DFT results

Formula, Space group, Case, Functional, Volume per atom [Å^3/atom]
Cd3SbBr3, Pm-3m, -3.6% biaxial strain in the (111) plane, SCAN, 27.1